Calculated properties

The band of the C-H stretch of CH3 bonded to N (the 2nd highest in wavenumber of 3 such; 2 modes per cell) at the reacting site after the step N-H* + Hf(NEtMe)4 → N-Hf(NEtMe)3* + HNEtMe on AlN(10-10), with one NH2 on each top Al and one H on each top N (0.9 nm² cell) was studied in r2SCAN+rVV10 (remark: noisy force constants; the product may have lower forms), where its harmonic frequency ω of the band's lowest-frequency mode equals 2954 1/cm and its harmonic vibrational frequency of the band's highest mode equals 2970 1/cm.
Within ωB97M-V//ωB97X-D3(BJ), the gas-phase dissociative electron attachment e⁻ + InMe2(OiPr) → InMe2⁻ + OiPr (remark: not checked against measurements) is found to have a thermochemical threshold at 0 K of 2.22 eV.